Task: estimate the rev-vdW-DF2 result for the loss of one F atom from adsorbed BF3 to the Rh(211) surface, leaving BF2* and F*.
Answer: d(F–B) at the transition state for the bond being cleaved 2.02 Å, magnitude of the imaginary frequency at the transition state in the rigid-slab approximation 242 cm^-1, total net Bader charge of the adsorbed species in the TS geometry -0.49 e and ZPE(TS) − ZPE(reactant state) -0.06 eV